Simulation summary

At the TPSS level, V2GaB in R3m shows a calculated band gap of 0.00 eV.
According to DFT (r2SCAN), IrNb in Pmma, #51 has a calculated band gap of 0.00 eV. Measurements on IrNb (phase not stated) find a band gap of 0 eV (a metal, no gap).